{"formula": "Nb4CrSi3", "sg": "I4/mcm", "case": "(101) surface, 10.9 Å film", "xc": "HISS", "work function Φ [eV]": 4.07}